Ga1 Gd1 Ge1 (space group P3m1) / r2SCAN / largest atomic magnetic moment: 7.09 μB / saturation magnetisation μ_0M_s: 0.00 T / magnitude of the spin polarisation of the Fermi-level density of states: 0.00 % / E(lowest non-FM order) − E(FM): -19 meV per magnetic atom
In3 K1 Pt1 (space group Pnma), (1 0 1) surface plane / RPBE (remark: on (101), next to K and Pt) / RPBE activation energy for H$_2$ dissociation from the gas phase: 0.64 eV / H$_2$ dissociation TS energy (RPBE): 0.64 eV
Ge3 Hf3 Ti2 (space group P6$_3$/mcm) / r2SCAN / shear modulus: 90 GPa / E-modulus: 224 GPa
FeGa2Se4 (space group I-4) / r2SCAN / B$_0$: 41 GPa
B2 Co5 Ga1 Sc2 (space group P4/mbm) / PBEsol / B$_0$: 201 GPa
Ca1 Cd4 Ho1 (space group Immm) / r2SCAN / mean formation energy of a set of vacancies: 1.43 eV
Nb1 O24 P6 Sb1 Sn2 (space group R3), (01$\bar{1}$2) surface plane / r2SCAN (remark: may be polar) / surface energy: 1.1 J/m2
Ba2CaTeO6 (space group Fm-3m) / r2SCAN / density: 6.03 g cm⁻³ / decomposition energy (negative if stable): -94 meV atom⁻¹ / cohesive energy per atom: 5.18 eV per atom; vs measured: density = 6.04 g/cm³ (perovskite-type, X-ray density)
Ga1 La1 Te2 (space group Cmcm) / r2SCAN / shear modulus: 23 GPa / E-modulus: 59 GPa
Nb1 O4 Rh1 (space group I4$_1$md) / r2SCAN+rVV10 / calculated bandgap: 1.2 eV
In2 Mg1 N2 (space group R$\bar{3}$m) / a search for surface states (r2SCAN) / calculated intrusion of empty surface bands into the bulk gap: 0.05 eV / calculated energy by which filled surface states extend into the bandgap: 0.00 eV / calculated part of the energy gap E$_g$ taken up by surface states: 0.05 eV
O4 Ti2 V1 (space group Imma) / r2SCAN+U / largest atomic magnetic moment: 2.16 μB / saturation magnetisation μ_0M_s: 0.15 T / E(lowest non-FM order) − E(FM): -155 meV per magnetic atom
rhombohedral Bi$_2$Se$_3$ (space group R$\bar{3}$m) / r2SCAN+rVV10 / weighted surface energy of the Wulff shape: 0.29 J/m2 / Wulff area ratio A$_{hkl}$/A$_{total}$ for the dominant form: 55 % / ECS flatness: 2.92 / elongation of the Wulff shape: 1 / equilibrium crystal shape (ECS) sphericity Ψ: 0.77 / E$_f$ of a 5 nm nanoparticle: -0.355 eV per atom
Cd7 P16 Si8 Sn1 (space group I$\bar{4}$), treated as non-magnetic / r2SCANh / calculated bandgap: 0.0 eV
Pt3 Si2 (space group Cmcm) / r2SCAN / shear modulus: 66 GPa / E-modulus: 179 GPa
Pb2GeTeSe2 (space group P3m1) / r2SCAN+rVV10 / density: 7.53 g cm⁻³ / decomposition energy (negative if stable): 40 meV atom⁻¹ / cohesive energy per atom: 3.46 eV per atom
Hf3 Te2 (space group I4/mmm) / r2SCAN+rVV10 / interlayer sliding barrier: 7.36 meV/Å^2 / sliding energy barrier (higher value if there are two interlayer gaps): 7.36 meV/Å^2
Bi3 Ge1 S6 (space group Cmc2$_1$) / r2SCAN+rVV10 / density: 5.91 g cm⁻³ / decomposition energy (negative if stable): 98 meV atom⁻¹ / cohesive energy per atom: 3.33 eV per atom / DOS at the Fermi level: 0.42 per eV per atom
Ge1 Mo1 Zr1 (space group Pnma), (1 0 1) surface plane / r2SCAN / surface energy: 2.1 J/m2
Bi8 O28 Ta3 W1 Y4 (space group P2/m) / r2SCAN / magnetic moment: 0.0 μ_B/atom
La2SbN (space group P4/nmm) / r2SCAN / ΔH$_f$: -1.6 eV per atom
O4 Pb1 Sr2 (space group Pbam) / DD-RSH-CAM with spin-orbit coupling / calculated excess of the smallest direct bandgap over the fundamental bandgap at the DD-RSH-CAM level: 0.26 eV
ordered Ba$_{2.5}$Ca$_{0.5}$Mo$_2$O$_9$ (space group C2) / HSE06 / ΔH$_f$: -2.5 eV per atom
InPO4·H2O (space group P-1) / HSE06 / calculated smallest direct band-gap energy E$_g$,dir: 5.67 eV / calculated band gap with SOC: 5.53 eV / density: 4.01 g cm⁻³ / decomposition energy (negative if stable): 2 meV atom⁻¹; vs measured: density = 4.088 g/cm³ (triclinic, calculated from X-ray cell)